{"compound": "AlIrZr", "space_group": "P6₃/mmc", "method": "rev-vdW-DF2", "volume [Å³/atom]": 17.4}